Calculated properties

DFT-r2SCAN predicts that an O atom (bonded to 3 In; 2.53 Å from the defect) at interstitial H (charge -1; as H on metal; nearest metals In at 1.7 Å, In at 2.0 Å, In at 3.1 Å, In at 3.5 Å and Ga at 3.7 Å) in amorphous phase of In-Ga-Zn-O with 10:1:1 cation stoichiometry (remark: such values missed their lab check; a learned potential made the glass; usually not the lowest form at this charge) has a quadrupole coupling C_Q of ¹⁷O of 3.55 MHz and a field-gradient asymmetry η of 0.13.

HSE06 on r2SCAN geometries gives an O atom (bonded to 2 In and 1 Ga at 1.84 to 2.06 Å) in amorphous In-Ga-Zn oxide (In:Ga:Zn = 4:1:1) (defect-free, quenched sample 6) (remark: such values missed their lab check; a learned potential made the glass) a quadrupole coupling C_Q of ¹⁷O of 5.51 MHz.

HSE06 on r2SCAN geometries predicts that an O atom (bonded to 3 Ga; 3.16 Å from the defect) at interstitial H (charge +1; as a hydroxyl; nearest metals Ga at 2.3 Å, Ga at 2.4 Å, Ga at 2.7 Å, Ga at 2.7 Å and Ga at 3.0 Å) in amorphous Ga2O3 (remark: such values missed their lab check; a learned potential made the glass) has a quadrupole coupling C_Q of ¹⁷O of 6.45 MHz.

HSE06 on r2SCAN geometries gives an O atom (bonded to 1 In, 1 Ga and 1 Zn; 3.28 Å from the defect) at an O vacancy (charge 0; the missing O was bonded to 2 In, 1 Ga and 1 Zn; nearest metals Zn at 1.5 Å, Ga at 1.6 Å, In at 2.7 Å, In at 2.7 Å and Zn at 3.2 Å) in amorphous phase of In-Ga-Zn-O with 2:1:2 cation stoichiometry (remark: such values missed their lab check; a learned potential made the glass; the sign means little, as η is near 1) a quadrupole coupling C_Q of ¹⁷O of -4.43 MHz.

DFT-r2SCAN predicts that an O atom (bonded to 1 In and 3 Zn; 2.73 Å from the defect) (the higher in coupling of 2 such) at interstitial H (charge -1; as H on metal; nearest metals Zn at 1.6 Å, Zn at 1.9 Å, Zn at 2.1 Å, Zn at 3.0 Å and Zn at 3.1 Å) in amorphous In-Zn-O with In:Zn = 1:5 (remark: such values missed their lab check; a learned potential made the glass; usually not the lowest form at this charge) has a quadrupole coupling C_Q of ¹⁷O of 3.21 MHz and a field-gradient asymmetry η of 0.45.

DFT-r2SCAN gives an O atom (bonded to 1 In and 2 Ga; 2.70 Å from the defect) at an O vacancy holding one H (charge +1; as H on metal; the missing O was bonded to 2 In and 2 Ga; nearest metals Ga at 1.9 Å, In at 2.3 Å, Ga at 2.5 Å, In at 2.8 Å and Ga at 3.6 Å) in amorphous phase of In-Ga-Zn-O with 2:3:1 cation stoichiometry (remark: such values missed their lab check; a learned potential made the glass) a quadrupole coupling C_Q of ¹⁷O of 3.41 MHz and a field-gradient asymmetry η of 0.56.

DFT-r2SCAN gives an O atom (bonded to 2 Ga at 1.77 to 1.79 Å) in amorphous In-Ga-O with In:Ga = 1:5 (undefected host, quenched structure no. 6) (remark: such values missed their lab check; a learned potential made the glass) a quadrupole coupling C_Q of ¹⁷O of -4.50 MHz and a field-gradient asymmetry η of 0.81.

DFT-r2SCAN gives an O atom (bonded to 2 Ga and 1 Zn; 3.34 Å from the defect) at interstitial H (charge -1; as a hydroxyl; nearest metals In at 2.4 Å, Zn at 2.4 Å, In at 2.5 Å, Ga at 2.6 Å and In at 3.1 Å) in amorphous phase of In-Ga-Zn-O with 3:2:1 cation stoichiometry (remark: such values missed their lab check; a learned potential made the glass; metals trap two of the electrons, and in HSE06 such forms are almost never as stable as charge +1) a quadrupole coupling C_Q of ¹⁷O of 4.97 MHz and a field-gradient asymmetry η of 0.86.